First-principles data

According to rev-vdW-DF2, Ge₂TeI₂ (R3̄m, rhombohedral) has a heat of formation of -0.2 eV atom⁻¹.
According to r2SCAN+rVV10, Hg32Be7TcSe40 (P-4) has a cell volume per atom of 26 Å³ per atom.
At the r2SCAN, with HSE06's ε∞ level, pyrochlore Gd₂Hf₂O₇ shows a highest zone-centre phonon wavenumber with the longitudinal-optical (LO) correction of 791 cm-1.
At the r²SCAN level, CrNb5AsTe7 (Pm) shows a cell volume per atom of 25 Å³ per atom.
At the G0W0 with spin-orbit coupling level, Zn₂AlSbSe₂ (C222, orthorhombic) shows a calculated bandgap of 1.7 eV.
According to r2SCAN+rVV10, the sodium samarium sulfide NaSmS₂ (I4₁/amd, tetragonal) (remark: 4f moments left out) has a net magnetization of 0.0 μ_B/atom.
At the r²SCAN level, the calcium cobalt silicide CaCoSi (P4/nmm, tetragonal) shows a heat of formation of -0.5 eV atom⁻¹.
At the HSE06 level, 4H-InN (P63mc) shows a calculated bandgap of 0.6 eV. Measurements on InN (phase not stated) find a band gap of 0.7 eV (298 K, low doping, approximate).
According to r²SCAN, intermetallic Ni₆In₄SnBi₃ (R3m, rhombohedral) has a heat of formation of -0.1 eV atom⁻¹.
According to r²SCAN, the (0001) surface of Sc3HfHgB7 (P-3) has a work function of 4.3 eV.
According to r2SCAN+U, scaled to measurement, Mg₃HgB₆O₁₃ (Cmc2₁, orthorhombic) has a r²SCAN+U emission energy Eem of Mn²⁺ of 2.28 eV.
At the r²SCAN level, PbMg16Hf15N32 (P-4m2) shows a calculated bandgap of 1.4 eV.
At the r²SCAN level, LiZr₂Ta₂C₃O₂ (R3̄m, rhombohedral) shows a heat of formation of -1.7 eV atom⁻¹.
According to r²SCAN, intermetallic KPt₂Hg₄ (P4/mmm, tetragonal) has a bulk modulus K of 45 GPa.
According to r²SCAN, CsBa₁₁Th₄Au₂₄Zn₈ (Cmmm, orthorhombic) has a calculated bandgap of 0.0 eV.
At the r²SCAN level, anti-ThCr2Si2-type La₂BiO₂ shows a net magnetization of 0.0 μ_B/atom.